Computed values

According to PET-OMat-S (machine-learned potential), Mg replacing Ga (MgGa) (site 2 of 2) in Sc3In3Ga2N8 (P2/m) (sublattice concentration 1/4) has a substitution energy of -1.44 eV.

At the PET-OMat-S (machine-learned potential) level, Bi substituting for Sb in rhombohedral Sb2Te3 (R-3m) (1 in 14) (remark: doubtful: it includes the strain energy of another functional's geometry) shows a substitution energy of -0.24 eV.

At the DFT-PBEsol level, Ti substituting for Mn in VMoMn4 (F-43m) (1 in 16) shows a substitution energy of 0.50 eV.

At the SCAN level, Sn substituting for Ga in CdGaSbTe (R3m) (1 in 7) (remark: doubtful: it includes the strain energy of another functional's geometry) shows a substitution energy of 0.83 eV.

According to r2SCAN+D3(BJ)-ATM, I replacing Br (IBr) in Sr2CuO2Br (R-3m) (sublattice concentration 1/4) has a substitution energy of 0.83 eV.

According to r2SCAN+D3(BJ), Na substituting for Mo in MgMoN2 (P63/mmc) (1 in 8) has a substitution energy of 6.32 eV.

According to DFT (r2SCAN), As substituting for Si (site 2 of 3) in La2TiIr3Si4 (C222) (1 in 12) has a substitution energy of 0.39 eV.

At the optB88-vdW level, La substituting for Nb in 2H-NbS2 (P63/mmc) (1 in 8) shows a substitution energy of 1.32 eV.